HSE gives an Al interstitial defect in diamond cubic silicon (charge +2, spin 1/2, about Td symmetry, nucleus: Si with 4 Si at 2.35 to 2.36 Å, 4.85 Å from the atom with the most spin, mean of 4 alike) (remark: the isotropic part lacks core polarization) an isotropic hyperfine constant a(²⁹Si) of -55.2 MHz and a silicon-29 dipolar hyperfine coupling constant (A∥ − A$_{iso}$)/2 of -6.44 MHz.

PBEsol on HSE06 geometries gives Si-site B complexed with C-site O in 4H-silicon carbide (4H polytype, charge 0, spin 1/2, on the hexagonal site of C and the quasi-cubic site of Si, about Cs symmetry, nucleus: Si with 4 C at 1.88 to 1.90 Å, 2.64 Å from the atom with the most spin, mean of 2 alike) (remark: the isotropic part lacks core polarization) an isotropic hyperfine constant a(²⁹Si) of -38.3 MHz and a silicon-29 dipolar hyperfine coupling constant (A∥ − A$_{iso}$)/2 of -1.24 MHz.

r²SCAN on HSE06 geometries gives Zn on Si's site in alpha-quartz SiO2 (P3221) (charge -1, spin 1/2, about C2 symmetry, nucleus: Si with 4 O at 1.60 to 1.61 Å, 4.1 Å from the atom with the most spin, mean of 2 alike) (remark: the isotropic part lacks core polarization) an isotropic hyperfine constant a(²⁹Si) of -1.07 MHz and a silicon-29 dipolar hyperfine coupling constant (A∥ − A$_{iso}$)/2 of -0.27 MHz.

PBEsol on HSE06 geometries gives Si-site P complexed with a N vacancy defect in beta-silicon nitride (charge +1, spin 1/2, on the N site with 3 Si at a mean 1.74 Å, about C1 symmetry, nucleus: Si with 4 N at 1.72 to 1.75 Å, 2.91 Å from the atom with the most spin) (remark: this charge is never the stable one; the isotropic part lacks core polarization) an isotropic hyperfine constant a(²⁹Si) of -23.4 MHz and a silicon-29 dipolar hyperfine coupling constant (A∥ − A$_{iso}$)/2 of -1.90 MHz.